Calculated properties

Compound	Symmetry	Case	Method	Atomic volume [Å^3/atom]
Ca$_2$TiO$_4$	P4$_1$22	-	rigid-ion Morse (force field)	13.8
Mo$_3$Pd$_2$	I4/mmm	-	DFT-PBEsol	14.8
MgCuZn$_2$O$_4$	I-42m	under an applied pressure of 6 GPa	CHGNet 0.3.0 (machine-learned potential)	11.7
LuMoN$_3$	Ama2	-	DFT (LDA)	13.4